First-principles data

Formula, Symmetry, Case, Theory, Remark, Result, measured
TiNb2Ga2, -, "slab model of the (100) surface, ~14 Å thick, indexed on the ordered crystal's axes, outermost Ga replaced by Ge", r²SCAN, doubtful, electron work function 4.09 eV, -
Ti2ZrMoS8, C2/m, -, r²SCAN+rVV10, -, "density ρ 3.739 g cm⁻³; average nearest-neighbor distance 2.440 Å; lattice parameter along the a axis 11.57 Å; length of lattice vector b 6.920 Å; lattice parameter c 5.986 Å; ∠(a, c) of the conventional cell 90.27 deg", -
ZrTi3N4(100), I4/mmm, slab thickness = 8.6 Å, r²SCAN, -, average nearest-neighbor distance 2.068 Å; distance between the top and bottom atomic planes of the slab 6.627 Å; shortest interatomic distance 1.983 Å, -
CoNiInSb(100), P21, slab thickness = 14.6 Å, r²SCAN, -, E_surf 0.55 J/m2, -
Ti3Nb3Ge4, C2, "silicon replacing germanium (site 1 of 3), 1 out of 12", r²SCAN, -, energy of substitution -0.28 eV, -
BaSrCu3O5, Amm2, -, rev-vdW-DF2, -, electronic density of states near the Fermi level (within about 0.4 eV) 0.289 states/eV per atom, -
CdHg3S2Te2, Amm2, -, r²SCANh, -, calculated electronic band gap 0.16 eV, -
Ru5Ni, R32, -, GGA-PBEsol, -, volume per atom 12.9 Å³ per atom, -
MgSc2Pt2, P4/mbm, "neutral vacancy on the scandium sublattice, supercell size: 30 atoms, reference: pure elements", GGA-PBEsol, -, formation energy 3.34 eV, -
rhombohedral chromic chloride, R-3, "two-dimensional crystal, 1-layer slab", rev-vdW-DF2, doubtful, conduction-band effective mass 3.22 m_e, -
Au5Ag2Zn5, C2/m, "neutral Zn-on-Au antisite (next to 2 Ag, 3 Au and 7 Zn), 36-atom cell", GGA-PBEsol, doubtful, electronic density of states near the Fermi level (within about 0.4 eV) 0.284 states/eV per atom, -
HfZr5Au2N2, I4/mmm, -, HSE06, -, formation energy from the elements -1.04 eV/atom, -
BaSrRu2O6, Imm2, -, GGA-PBEsol, -, volume per atom 12.3 Å³ per atom, -
Sc2PbZrO6, R3, "neutral Zr-on-Sc antisite (site 1 of 2), 70-atom cell, from the pure elements", r²SCAN+rVV10, doubtful: it includes the strain energy of another functional's geometry, formation energy 1.54 eV, -
ScAgSe2, P-3m1, -, r²SCAN, -, volume per atom 21.8 Å³ per atom, -
ScPt2Sn, P63/mmc, -, HSE06, -, electronic density of states near the Fermi level (within about 0.4 eV) 0.319 states/eV per atom, -
TiCu3S4, P-43m, "selenium replacing sulfur, 1 out of 16", MACE-MPA-0 (machine-learned potential), -, energy of substitution 0.18 eV, -
Ti4AlN3, P63/mmc, "Fe substituting for Ti (6-fold site), 4.17% Fe", GAM, "doubtful: the moment doesn't fit the electron count, so bands are partly filled on this k-mesh", net spin magnetisation per cell 4.399 μB; maximum spin magnetic moment on a single atom 3.384 μB, -
hexagonal close-packed nickel, -, -, OFR2, -, electronic density of states near the Fermi level (within about 0.4 eV) 1.616 states/eV per atom; spin polarization around the Fermi energy -72.54 %; maximum spin magnetic moment on a single atom 0.637 μB, "Ni (fcc, Fm-3m): ordered moment = 0.6 μB (for Ni, 0 K, neutron diffraction)"
Ti3N, P6322, -, GGA-PBEsol, "doubtful: the average over energy may be far from the value at the Fermi level itself, and can even change the other way", electronic density of states near the Fermi level (within about 0.4 eV) 0.761 states/eV per atom, -
MgCuPI, Pmm2, "neutral copper-on-phosphorus antisite, supercell size: 32 atoms, reference: pure elements", PET-MAD-S 1.6 (machine-learned potential), -, formation energy 1.57 eV, -
CuFeSb, P4/nmm, "(100) surface, 5.8 Å film", r²SCAN, -, E_surf 1.13 J/m2, -
BiSbSe2Te, R3m, "two-dimensional crystal, 1-layer slab", PBEsol+D3, -, electron affinity χ 4.59 eV, -
Rh2Sn3, P63/mmc, -, PET-MAD-S 1.6 (machine-learned potential), -, "elastic constant C44 62.22 GPa; Poisson's ratio from the Hill-averaged bulk and shear moduli 0.339; aggregate compressional wave velocity VP 4.245 km s⁻¹; speed of sound (shear waves, polycrystal) 2.095 km s⁻¹; elastic Debye temperature θD 256.1 K", -
Ca6RhPt, P-31c, "neutral vacancy on the rhodium sublattice, 32-atom host supercell", vdW-DF-cx, -, electronic density of states near the Fermi level (within about 0.4 eV) 0.568 states/eV per atom, -
rock-salt titanium(IV) carbide, -, "sulfur replacing carbon, 1 out of 27", r²SCAN+D3(BJ)-ATM, -, energy of substitution -0.57 eV, -
Ba2Pd3As3, Immm, "neutral vacancy on the palladium sublattice (site 2 of 4), 32-atom host supercell", r²SCAN, -, mean radial shift ⟨Δr⟩ of the defect's first neighbours (negative if inward) 0.083 Å; displacement d_max of the most displaced host atom 0.114 Å, -
Cs2PbCrCl6, I4/m, "silver replacing lead, 1 out of 4", HISS, -, net spin magnetisation per cell 15 μB; maximum spin magnetic moment on a single atom 3.529 μB, -
NbPt12Al3, P4/mmm, "cadmium replacing aluminum (site 2 of 2), 1 out of 6", r²SCAN, -, lattice parameter along the a axis 3.933 Å; lattice parameter c 15.65 Å; mean distance between the dopant and its 12 nearest neighbours 2.819 Å; ΔV_atom/V_atom 1.043 %, -
Mn4SiGe3, R3, -, GGA-PBEsol, -, electronic density of states near the Fermi level (within about 0.4 eV) 0.847 states/eV per atom; spin polarization around the Fermi energy -17.28 %; maximum spin magnetic moment on a single atom 1.102 μB; mixing enthalpy with respect to P213 MnSi and P213 MnGe 17.98 meV/atom, -
Mn3Fe4, R3, "platinum replacing iron (site 2 of 2), 1 out of 20", SCAN+rVV10, -, electronic density of states near the Fermi level (within about 0.4 eV) 0.830 states/eV per atom; spin polarization around the Fermi energy -58.07 %; net spin magnetisation per cell 106.9 μB; maximum spin magnetic moment on a single atom 3.655 μB, -
AuCuAl, Ama2, "indium replacing gold, 1 out of 12", LDA, -, electronic density of states near the Fermi level (within about 0.4 eV) 0.237 states/eV per atom, -